Crystal & Case & Method & Remark & Result \\
\hline
pristine Si(001)(2×1) & band of the wag of SiH2 bonded to C and Ge (mixed with the rock of CH3 bonded to Si; one mode per cell) at the reacting site after the step SiH3CH3(g) → SiH2CH3* + H* (at neighbouring atoms of two dimers in one row (bare Si and bare Ge)), computational cell 2.4 nm² in area & r2SCAN+rVV10 & not checked against measurements; this method's intensities are noisy on Si and Ge, and weak ones by twofold or more; the product may have lower forms & IR band intensity per simulation cell (electric field along the surface normal) 2.8 km/mol \\
amorphous SiO$_{2}$ with 4.1 OH/nm² & band of the Si-O stretch of OH bonded to Si (mixed with the motion of the slab's own bonds; the lower in wavenumber of 2 such; 2 modes per cell) at the reacting site before the step O-H* + O-HfCl3* → (O)2HfCl2* + HCl (earlier: HfCl4 binds at O-H and loses Cl as HCl), computational cell 1.5 nm² in area & DFT (PBEsol) & not checked against measurements; one small patch, and a learned potential made the glass; rough, from few k-points & in-plane IR intensity per cell (x + y) 170 km/mol \\